We ran DFT (r2SCAN) on Mg substituting for In (site 3 of 3) in In3N2P (Cmc21) (1 in 12) and found that its cell length a is 3.628 Å, its unit-cell edge length b is 19.91 Å, its length of lattice vector c is 6.082 Å, its average of the 2 shortest interatomic distances from the doping site is 2.078 Å and its relative change in volume per atom is -1.296 %.